Computed values

formula & case & method & remark & log10 of the desorption rate constant in s⁻¹ (200 °C) & log10 of the desorption rate constant in s⁻¹ (300 °C) & log10 of the desorption rate constant in s⁻¹ (400 °C) \\
\hline
POF$_3$/Rh(111) & - & detailed balance with unit sticking on optB88-vdW//rev-vdW-DF2 & the same calculation in rev-vdW-DF2 missed its lab check on binding energies; some starts fell apart, so it may be short-lived & 11.7 & 12.5 & 13.1 \\
CH2CO adsorbed on Mo(110) & - & detailed balance with unit sticking on RPBE//rev-vdW-DF2 & the same calculation in rev-vdW-DF2 missed its lab check on binding energies & -1.2 & 2.1 & 4.4 \\
Co/Si-terminated CoSi(100) with adsorbed SiF$_2$I$_2$ & - & detailed balance with unit sticking on r2SCAN+rVV10//rev-vdW-DF2 & the same calculation in rev-vdW-DF2 missed its lab check on binding energies; the slab's lower magnetic state isn't used & 2.9 & 5.3 & 7.0 \\
Ir(CH$_2$CHCH$_2$)(CO)$_3$/Ir(111) & - & detailed balance with unit sticking on r2SCAN+rVV10//rev-vdW-DF2 & the same calculation in rev-vdW-DF2 missed its lab check on binding energies; a bond is so stretched that an adsorbate may be little more than its pieces; a ligand is bound by another atom than usual; some starts fell apart, so it may be short-lived & -27.9 & -19.6 & -13.7 \\
Ru(C6H6)(chd) adsorbed on Ru(0001) & chd: 1,3-cyclohexadiene & detailed balance with unit sticking on rev-vdW-DF2 & this method missed its lab check on binding energies & -1.1 & 2.1 & 4.3 \\
Al/Ir-terminated IrAl(110) with adsorbed Al(CH$_3$)ClF & - & detailed balance with unit sticking on rev-vdW-DF2 & this method missed its lab check on binding energies & -3.3 & 0.3 & 2.9 \\
CH$_3$NCH$_2$ adsorbed on tetragonal MoSi$_2$(110) with mixed Mo/Si termination & - & detailed balance with unit sticking on rev-vdW-DF2 & this method missed its lab check on binding energies & -4.0 & -0.1 & 2.6 \\
Al(CH$_3$CH(CH$_3$)O)I2 adsorbate on a γ-TiAl(110) slab with a terminating Al layer & - & detailed balance with unit sticking on optB88-vdW//rev-vdW-DF2 & the same calculation in rev-vdW-DF2 missed its lab check on binding energies; some starts fell apart, so it may be short-lived & -11.0 & -5.9 & -2.3 \\
SiI3OH adsorbed on Si-terminated Mo5Si3(110) & - & detailed balance with unit sticking on r2SCAN+rVV10//rev-vdW-DF2 & the same calculation in rev-vdW-DF2 missed its lab check on binding energies & 7.7 & 9.5 & 10.7 \\
Al/Rh-terminated RhAl(110) with adsorbed Rh(CH$_2$CHCH$_2$)$_3$ & - & detailed balance with unit sticking on optB88-vdW//rev-vdW-DF2 & the same calculation in rev-vdW-DF2 missed its lab check on binding energies & 9.2 & 10.5 & 11.5 \\
SiF4 adsorbed on Si-terminated NiSi2(111) & - & detailed balance with unit sticking on rev-vdW-DF2 & this method missed its lab check on binding energies & 13.2 & 13.4 & 13.4 \\
HN(CH3)2 adsorbed on Al-terminated RuAl(100) & - & detailed balance with unit sticking on rev-vdW-DF2 & this method missed its lab check on binding energies & 5.8 & 7.7 & 9.0 \\
Si-terminated C49-TiSi$_2$(021) slab (cell edges a < c < b) with adsorbed SiCl$_2$F$_2$ & - & detailed balance with unit sticking on optB88-vdW//rev-vdW-DF2 & the same calculation in rev-vdW-DF2 missed its lab check on binding energies & 12.5 & 13.0 & 13.4 \\
MoO$_2$I$_2$ on the Si-terminated (110) surface of Mo$_3$Si & - & detailed balance with unit sticking on rev-vdW-DF2 & this method missed its lab check on binding energies & -22.1 & -15.0 & -10.0 \\
TaCl3 adsorbed on Si-terminated TaSi2(10-12) & - & detailed balance with unit sticking on RPBE//rev-vdW-DF2 & the same calculation in rev-vdW-DF2 missed its lab check on binding energies; the surface itself rearranges; may be bound too weakly, as this method favours another spin & -13.0 & -7.7 & -4.0 \\
HCOOH/W(110) & - & detailed balance with unit sticking on rev-vdW-DF2 & this method missed its lab check on binding energies & -0.8 & 2.4 & 4.7 \\
CO/Pt(111) & - & detailed balance with unit sticking on optB88-vdW//rev-vdW-DF2 & the same calculation in rev-vdW-DF2 missed its lab check on binding energies & -2.6 & 0.7 & 2.9 \\
CH$_2$CO on the Si-terminated (111) surface of CoSi$_2$ & - & detailed balance with unit sticking on optB88-vdW//rev-vdW-DF2 & the same calculation in rev-vdW-DF2 missed its lab check on binding energies & 1.6 & 4.5 & 6.5 \\
cyclo[CH$_2$CH$_2$CH$_2$CHCH](ads) on Ni(111) & - & detailed balance with unit sticking on optB88-vdW//rev-vdW-DF2 & the same calculation in rev-vdW-DF2 missed its lab check on binding energies & 6.0 & 7.9 & 9.3 \\
TiI₄/TiSi(210) (Si termination, lattice parameters b < c < a) & - & detailed balance with unit sticking on RPBE//rev-vdW-DF2 & the same calculation in rev-vdW-DF2 missed its lab check on binding energies & 7.2 & 9.0 & 10.2 \\
SiF3I adsorbed on Si-terminated NbSi2(10-12) & - & detailed balance with unit sticking on r2SCAN+rVV10//rev-vdW-DF2 & the same calculation in rev-vdW-DF2 missed its lab check on binding energies & 12.8 & 13.3 & 13.6 \\
AlH$_2$(2,4-pentanedionate) on NiAl(110) with Al/Ni termination & acac: acetylacetonate & detailed balance with unit sticking on optB88-vdW//rev-vdW-DF2 & the same calculation in rev-vdW-DF2 missed its lab check on binding energies & -1.1 & 2.2 & 4.5 \\
Mo/N-terminated β-Mo$_2$N(001) with adsorbed NO & - & detailed balance with unit sticking on optB88-vdW//rev-vdW-DF2 & the same calculation in rev-vdW-DF2 missed its lab check on binding energies & -22.1 & -15.2 & -10.4 \\
EtCpH adsorbed on Si-terminated IrSi(011) (axes b < a < c) & EtCpH: 1-ethylcyclopentadiene & detailed balance with unit sticking on rev-vdW-DF2 & this method missed its lab check on binding energies & -1.3 & 2.3 & 4.7 \\
surface-bound WOI$_3$ on silicon-terminated tetragonal WSi$_2$(112) & - & detailed balance with unit sticking on rev-vdW-DF2 & this method missed its lab check on binding energies; the surface itself rearranges; some starts fell apart, so it may be short-lived & -20.0 & -13.2 & -8.4 \\
N2 adsorbed on Al-terminated θ-CuAl2(001) & - & detailed balance with unit sticking on rev-vdW-DF2 & this method missed its lab check on binding energies; the surface itself rearranges & 12.2 & 13.0 & 13.5 \\
Zn(C$_2$H$_5$)(acac) on Co(0001) & acac: acetylacetonate & detailed balance with unit sticking on rev-vdW-DF2 & this method missed its lab check on binding energies; a bond is so stretched that an adsorbate may be little more than its pieces; some starts fell apart, so it may be short-lived & 0.4 & 3.7 & 5.9 \\
Al/Sc-terminated Al$_3$Sc(111) with adsorbed AlBr$_2$Cl & - & detailed balance with unit sticking on r2SCAN+rVV10//rev-vdW-DF2 & the same calculation in rev-vdW-DF2 missed its lab check on binding energies & -4.5 & -0.9 & 1.6 \\